hybrid DFT (HSE06) gives vacant O site in amorphous In–Si oxide (In:Si = 5:1) (EF − E_CBM = 0, Δμ = 0 with respect to ½O2) (remark: a learned potential made the glass; not checked against measurements; some of its traps are shallow in r2SCAN, and may ionise in a larger cell) a standard deviation over sites of the formation energy (charge 0) of 0.68 eV. r2SCAN+rVV10 predicts that the reaction Si-CH3 + CH3OH → Si-OCH3 + CH4 of one molecule with one Si-CH3 bond in porous OSG (SiCOH) with CH3/Si = 2/3 (Si27C18O45H54 cell) (at a typical Si–C linkage of 1.83 Å, target Si bonded to 3 O and 1 C, leaving C to 3 H and 1 Si, with Si–C–X angles of 110°, 110° and 112°) (remark: the glass is a bond-switching model) has a computed gap of the cell at Γ (before the molecule comes) of 6.33 eV, a computed gap of the cell at Γ (with the molecule beside it, before it reacts) of 5.35 eV, a computed gap of the cell at Γ (at the transition state) of 5.71 eV and a computed gap of the cell at Γ (in the product) of 6.04 eV. hybrid DFT (HSE06) gives Sc- and V-codoped o-HfO2 (Pca2₁), Sc at 3.12% and V at 3.12% of the cation sublattice (stress-free, Hf30ScVO64 SQS supercell, one configuration) (remark: not checked against measurements) a Hill bulk modulus of 193 GPa and a Hill shear modulus of 105 GPa. HSE06 on r2SCAN geometries predicts that an O atom (of a hydroxyl; neighbours In at 2.15 Å (which has 6 O), In at 2.20 Å (6 O), In at 2.29 Å (6 O); H at 0.978 Å; 0.98 Å from the defect) at interstitial H (charge -1; as a hydroxyl; nearest metals In at 2.6 Å, In at 2.7 Å, In at 2.7 Å, In at 2.7 Å and In at 2.9 Å) in In2O3 in the amorphous phase (remark: such values missed their lab check; a learned potential made the glass; it may ionize in a larger cell; metals trap two of the electrons, and in HSE06 such forms are almost never as stable as charge +1) has a quadrupole coupling C_Q of ¹⁷O of -6.29 MHz and a field-gradient asymmetry η of 0.20. HSE06 on r2SCAN geometries gives an O atom (bonded to 3 Ga; 3.14 Å from the defect) at an O vacancy with two H 4.0 and 5.8 Å away (charge +2; as one H on metal and a hydroxyl; the missing O was bonded to 3 Ga; the metals nearest to the vacant site are Ga at 2.1 Å, Ga at 2.2 Å, Ga at 2.6 Å, Ga at 2.8 Å and Ga at 3.0 Å) in amorphous oxide of In and Ga in the atomic ratio 1:5 (remark: such values missed their lab check; a learned potential made the glass; includes a lasting rearrangement of the glass) a quadrupole coupling C_Q of ¹⁷O of 5.16 MHz. hybrid DFT (HSE06) predicts that a Ge(Ga)-F(N) pair in wurtzite GaN (#186) (energetically preferred configuration in each charge state) (remark: the pair may not be bound; not checked against measurements) has a transition level above valence band (+3/+1) of 1.48 eV, a pressure coefficient of the transition level's height above the valence band (+3/+1) of -10 meV/GPa and a pressure coefficient of the transition level's depth below the conduction band (+3/+1) of 48 meV/GPa. DFT (r2SCAN) gives a F(i)-N(Ge) pair in diamond-cubic Ge (at the measured lattice, charge 0, C1 but nearly Cs symmetry, local vibrational mode: the 4th highest of 4) (remark: the structure may be metastable in r2SCAN) a share of the mode's kinetic energy (on the defect's N) of 0.81, a share of the mode's kinetic energy (on a Ge 1.79 Å from the defect's F) of 0.07, a share of the mode's kinetic energy (on the defect's F) of 0.06 and an angle of the motion from a ⟨111⟩ direction (for the defect's N) of 4 degrees. PBEsol on HSE06 geometries predicts that Y on Al's site next to interstitial N in wurtzite AlN (P63mc) (charge 0, spin 1/2, about Cs symmetry, nucleus: N with 4 Al at 1.85 to 1.91 Å, 2.72 Å from the atom with the most spin, mean of 2 alike) has an isotropic ¹⁴N hyperfine coupling a of 2.29 MHz, an axial ¹⁴N hyperfine coupling b (A∥ = a + 2b) of 0.99 MHz, a quadrupole coupling eQVzz/h of ¹⁴N of -0.63 MHz and a net spin on the atom (in its Voronoi cell) of 0.017 electrons. optB86b-vdW on r2SCAN geometries gives Ca in solid solution in Ru (#194) (remark: the same calculation in r2SCAN missed its lab check on differences between solutes) an equilibrium activation energy of diffusion by vacancies, from its most stable site of 4.36 eV. DFT (r2SCAN) gives a N(O)-C(O) pair in HfZrO4 (#7) (polar orthorhombic phase, Hf and Zr in alternate (001) planes, charge +3, at a 4-fold site of O and a 3-fold site of O, C1 symmetry, local vibrational mode: the highest of 3, shared by the defect's C and N) (remark: its lab check passed, but had no case like this; the structure may be metastable in r2SCAN) a harmonic wavenumber of 1418 cm-1, a harmonic wavenumber (¹⁵N in place of ¹⁴N at the defect's N) of 1397 cm-1 and a harmonic wavenumber (¹³C in place of ¹²C at the defect's C) of 1388 cm-1. r2SCAN+rVV10//rev-vdW-DF2 predicts that CH3CH2O adsorbed on the MeCp-precovered Rh(111) surface (1.9 MeCp/nm²) (in-plane cell area 1.57 nm²) (remark: the same calculation in rev-vdW-DF2 missed its lab check on clean surfaces; the slab's lower magnetic state isn't used; the clean surface's cell may differ in width) has a change in adsorption energy from the clean surface (positive if weaker) of 0.19 eV. DFT-PBEsol predicts that the band of the Hf-O stretch of O bonded to Hf and Si (mixed with the symmetric Si-Cl stretch of Cl bonded to Si; skeletal bend at Si bonded to three Cl and O; one mode per cell) at the reacting site after the step Hf-O-H* + SiCl4 → Hf-O-SiCl3* + HCl (earlier: HfCl4 binds at O-H and loses Cl as HCl, then H2O replaces the grafted group's Cl with OH, releasing HCl (three times)) on hydroxylated α-cristobalite SiO2(101) (single silanols, 4.9 OH/nm²) (in-plane cell area of 1.6 nm²) (remark: not checked against measurements; another conformer than in r2SCAN+rVV10; a dipole slope is far from the other methods'; the product may have lower forms; rough, from few k-points) has an infrared intensity (per cell, summed over both in-plane directions) of 44 km/mol. r2SCAN+rVV10//rev-vdW-DF2 predicts that dissociation of adsorbed cyclo[C(O)CCHCHCHCH] into cyclo[CCCHCHCHCH]* and O* on Ir(100) (remark: not checked against measurements) has a reaction energy (each species adsorbed separately) of -0.41 eV. optB86b-vdW on r2SCAN geometries gives the point defect Pd(i) in WN (#221) (remark: not checked against measurements; it pushes an atom of W off its site) a solution energy (against bulk Pd) of 3.57 eV. optB86b-vdW on r2SCAN geometries gives dissolved Y in MoN (Pnma) (rich limits set by the pure elements or spontaneous vacancies, ignoring other compounds) (remark: the same calculation in r2SCAN missed its lab check; the perfect host can distort, which makes this less sure; this route is in doubt) an equilibrium activation energy of diffusion by Mo vacancies, from its most stable site (Mo-rich) of 3.72 eV and an equilibrium activation energy of diffusion by Mo vacancies, from its most stable site (N-rich) of 2.65 eV. LAK on r2SCAN geometries predicts that a Zn atom (bonded to 4 O at 1.93 to 2.12 Å) (the lower in coupling of 2 such) in amorphous oxide of Ga and Zn in the atomic ratio 1:5 (pristine, quenched model 5) (remark: such values missed their lab check; a learned potential made the glass) has a quadrupole coupling C_Q of ⁶⁷Zn of -21.9 MHz.